Computed values

| crystal | symmetry | case | functional | remark | result |
|---|---|---|---|---|---|
| hexagonal ordered W0.5Mo0.5STe | P-6m2, hexagonal | - | rVV10 | without LO-TO splitting | highest optical phonon frequency at Γ 407 1/cm |
| trigonal ordered In0.75Al0.25P0.75As0.25 | P3m1, trigonal | +0.75% [0001] uniaxial strain | GFN1-xTB (tight binding) | - | strain energy 0.450 meV per atom; axial stress under uniaxial loading (tensile positive) 0.760 GPa |
| tetragonal SnCuPF | P4/mmm, tetragonal | - | DFT-r2SCAN | without LO-TO splitting | highest optical phonon frequency at Γ 382 1/cm |
| TlI | Fm-3m | - | AM05 | - | hole conductivity effective mass (directional harmonic mean) 0.314 mₑ |
| orthorhombic Ga2AlBN4 | Pmm2, orthorhombic | - | MACE-MPA-0+D3(BJ) (machine-learned potential) | - | min. optical phonon freq. at Γ (imag. as negative) -256.0 1/cm |
| ordered BiSbSe0.5Te2.5 | - | ultrathin sheet | HSE03 | - | calculated minimum direct energy gap 1.313 eV |
| orthorhombic TaNb2C3 | Amm2, orthorhombic | - | SevenNet-l3i5 (machine-learned potential) | - | cell volume per atom 11.7 Å^3/atom |
| rhombohedral ordered Mg0.5Zn0.5O | R3m, rhombohedral | under biaxial strain of -2.25% in the (10-10) plane | PBEsol+D3(BJ) | - | electron effective mass 0.24 mₑ |